DFT results

compound; space group; case; theory; share of the heat-carrying phonons' scattering that is by four-phonon collisions at 300 K by the Boltzmann equation in HSE06, with one element's mass changed [%]; free path beyond which half of the heat is carried at 300 K by the Boltzmann equation in HSE06, with one element's mass changed [nm]; lattice thermal conductivity along a at 300 K by the Boltzmann equation in HSE06, with one element's mass changed [W/(m K)]; lattice thermal conductivity along b at 300 K by the Boltzmann equation in HSE06, with one element's mass changed [W/(m K)]; lattice thermal conductivity along c at 300 K by the Boltzmann equation in HSE06, with one element's mass changed [W/(m K)]
CdZn7O8; P3m1; temperature: 300, mass of: Cd, mass: 40.1; Boltzmann equation in the hybrid HSE06, with Cd's mass set to 40.1; 10.0; 136.3; 26.42; 26.42; 28.97